β-Si3N4 [P63/m], O on N's site next to P on Si's site, charge +1, spin 1/2, on the N site with 3 Si at a mean 1.73 Å, about Cs symmetry, nucleus: N with 3 Si at 1.74 to 1.75 Å, 2.61 Å from the atom with the most spin; r2SCAN on HSE06 geometries (remark: this charge is never the stable one); e²Qq/h (¹⁴N): -1.90 MHz; Voronoi atomic spin population ρ: 0.060 electrons